Calculated properties

Formula & Space group & System & Theory & Remark & Result \\
\hline
Rh₂ZnPdBi₈ & I4/mmm & - & HSE & - & volume per atom 25.8 Å³ per atom \\
4H-Ag & P63/mmc & Sb substituting for Ag (site 1 of 2), 1 in 36 & r²SCAN & - & DOS near EF (about ±0.4 eV) 0.273 states/eV per atom \\
In₃Se₄(010) surface & C2/m & t_film = 9.9 Å & r²SCAN & doubtful: a missing or small moment may come from starting with too little spin, or none & DOS near EF (about ±0.2 eV) 0.098 states/eV per atom \\
ordered ZnS₀.₈Te₀.₂(100) surface & I4̄ & t_film = 13.0 Å & r2SCAN+D3(BJ) & - & EA 3.79 eV \\
ordered Ta₁.₇₅Nb₀.₂₅N & P3m1 & neutral vacancy on the Ta sublattice (site 2 of 7), 48-atom cell, chemical potentials of the pure elements & HSE & doubtful: it includes the strain energy of another functional's geometry & E_form 2.88 eV \\
LaIrAl₂(112̄0) surface & R3m & t_film = 4.4 Å & GGA-PBEsol & - & vacuum work function 2.95 eV \\
Ra₂AuO₃ & Immm & - & BEEF-vdW & - & DOS near EF (about ±0.2 eV) 0.078 states/eV per atom \\
HfSnPtS₆ & - & Sb substitutional on Pt in a sheet, 1 out of 4 & N12 & doubtful & net magnetic moment of the simulation cell (spin only) 0.500 Bohr magnetons; largest on-site spin moment 0.065 Bohr magnetons \\
BaAu2SnSeS3 & P1 & - & mBJ & - & orientationally averaged effective hole mass (harmonic average) 0.732 m_0 \\
Ti₂Rh(110) surface & I4/mmm & t_film = 6.4 Å & r²SCAN & - & mean nearest-neighbour distance 2.589 Å; vertical distance between the film's topmost and bottommost nuclei 4.280 Å; shortest nearest-neighbor distance 2.579 Å \\
Ag₅Cu₂Au & Pmm2 & - & EAM (force field) & - & vt (polycrystal) 1.763 km s⁻¹; Debye temperature (elastic) 234.8 K \\
RhPt₂(001) surface & I4₁/amd & t_film = 5.8 Å & r²SCAN & - & surface energy γ 2.40 J/m² \\
MgZn2-type UNi₂ & - & Nb substitutional on U, 1 out of 12 & GGA-PBEsol & - & lattice parameter along the a axis 4.831 Å; cell length c 8.094 Å; doped-site bond distance d_avg, averaged over the 16 nearest neighbours 2.877 Å; relative change in volume per atom -0.782 % \\
InGaTe2 & I4/mcm & (101) surface, 7.8 Å film & GGA-PBEsol & - & ionization potential 4.30 eV \\
MgCdPbHgSe₄ & I4̄ & - & PET-OMat-S (machine-learned potential) & - & modulus of rigidity (Hill average) 8.24 GPa; E_Hill 23.12 GPa; ω_max(Γ) of the simulation cell 248.6 cm-1; Poisson's ratio νH in the Hill approximation 0.402; isotropic aggregate VP 2.995 km s⁻¹; vt (polycrystal) 1.212 km s⁻¹ \\
Y₃Cu₉Al₂ & C2/m & neutral vacancy on the Cu sublattice (6-fold site), 28-atom host supercell & r²SCAN & - & avg. 1NN radial relaxation around the defect (+ outward, − inward) 0.029 Å; greatest distance moved by any host atom 0.221 Å \\
Ag₂HgSiSe₃Te(010) surface & Cm & t_film = 12.5 Å & HSE & - & EA 4.51 eV \\
TaW₃S₅Se₃ & P1 & Sb substitutional on Se (site 3 of 3), 1 out of 6 & r2SCAN+D3(BJ)+SOC & - & DOS near EF (about ±0.4 eV) 0.370 states/eV per atom \\
HfNiGe(110) surface & F4̄3m & t_film = 12.3 Å & GGA-PBEsol & - & ionization potential 4.12 eV \\
ZrTiIr & C2/m & Y substitutional on Zr, 1 out of 12 & HSE & doubtful: it includes the strain energy of another functional's geometry & substitution energy 0.56 eV \\
Ti₂WAl(110) surface & Fm3̄m & t_film = 11.1 Å & r²SCAN & - & computed band gap 0.00 eV \\
ScTaO4 & Pmn21 & (100) surface, 7.8 Å film & r2SCAN+rVV10 & - & EA 2.66 eV \\
C15 TiCr₂ & - & Mo substitutional on Cr, 1 out of 16 & r2SCAN+rVV10 & - & DOS near EF (about ±0.4 eV) 0.608 states/eV per atom \\
ordered Hf₀.₅Zr₀.₅W₂ & F4̄3m & - & MS-B86bl & - & formation energy -0.16 eV per atom \\